Cs2LiVO4 (space group Cmc21); r2SCAN meta-GGA; electric field gradient V_zz at Li 0.151 ×10²¹ V/m²; η_Q(Li) 0.60; size of the Li NMR quadrupolar coupling C_Q 0.146 MHz; maximum lithium nuclear quadrupole resonance (NQR) frequency 0.077 MHz; electric field gradient V_zz at V 2.64 ×10²¹ V/m²; η_Q(V) 0.11
monoclinic CoGa2Cl8 (cobalt gallium chloride) (space group #15); r2SCAN+U+rVV10; electric field gradient V_zz at Co 8.60 ×10²¹ V/m²; η_Q(Co) 0.26; size of the Co NMR quadrupolar coupling C_Q 87.4 MHz; maximum cobalt nuclear quadrupole resonance (NQR) frequency 18.6 MHz; electric field gradient V_zz at Ga -5.00 ×10²¹ V/m²; η_Q(Ga) 0.58
tetragonal Mg-Zr-Rh-Sn compound Mg2ZrRh4Sn (space group #123); r2SCAN meta-GGA; electric field gradient V_zz at Zr 1.42 ×10²¹ V/m²; η_Q(Zr) 0.00; size of the Zr NMR quadrupolar coupling C_Q 6.06 MHz; maximum zirconium nuclear quadrupole resonance (NQR) frequency 1.82 MHz; electric field gradient V_zz at Rh -3.39 ×10²¹ V/m²; η_Q(Rh) 0.98
orthorhombic Hf-Ti-Fe compound Hf5TiFe6 (space group #71); r2SCAN meta-GGA; electric field gradient V_zz at Ti 0.24 ×10²¹ V/m²; η_Q(Ti) 0.92; size of the Ti NMR quadrupolar coupling C_Q 1.43 MHz; maximum titanium nuclear quadrupole resonance (NQR) frequency 0.280 MHz
orthorhombic KCuZrTeSe2 (space group #63); r2SCAN+rVV10; electric field gradient V_zz at K -0.67 ×10²¹ V/m²; η_Q(K) 0.56; size of the K NMR quadrupolar coupling C_Q 0.973 MHz; maximum potassium nuclear quadrupole resonance (NQR) frequency 0.511 MHz; electric field gradient V_zz at Cu -0.72 ×10²¹ V/m²; η_Q(Cu) 0.45
rhombohedral CsTeF6 (space group #166); r2SCAN meta-GGA; electric field gradient V_zz at F 15.1 ×10²¹ V/m²; η_Q(F) 0.07
monoclinic Sr2NpHfO6 (strontium neptunium hafnium oxide) (space group #12); r2SCAN+U; electric field gradient V_zz at Sr -5.76 ×10²¹ V/m²; η_Q(Sr) 0.57; size of the Sr NMR quadrupolar coupling C_Q 42.5 MHz; maximum strontium nuclear quadrupole resonance (NQR) frequency 6.89 MHz; electric field gradient V_zz at Hf -5.15 ×10²¹ V/m²; η_Q(Hf) 0.05
rhombohedral Na3CeSc3Se8 (sodium cerium scandium selenide) (space group #166); r2SCAN+rVV10; electric field gradient V_zz at Na -0.169 ×10²¹ V/m²; η_Q(Na) 0.36; size of the Na NMR quadrupolar coupling C_Q 0.425 MHz; maximum sodium nuclear quadrupole resonance (NQR) frequency 0.217 MHz; electric field gradient V_zz at Ce 5.48 ×10²¹ V/m²; η_Q(Ce) 0.00